Fe4Ni [Fmmm] (-1% biaxial strain in the (001) plane) was studied in PBEsol, where its d_max from Fe to its first coordination shell equals 2.428 Å and its out-of-plane strain ε⊥ for the (001) orientation equals 0.772 %.